First-principles data

crystal, symmetry, case, method, net spin magnetic moment per cell [μ_B], maximum atom-resolved spin moment [μ_B]
ordered Rb0.5K2.5As, P3m1, "neutral V_K (next to 3 As, 3 K and 3 Rb), 24-atom cell", GGA-PBEsol, 1, 0.209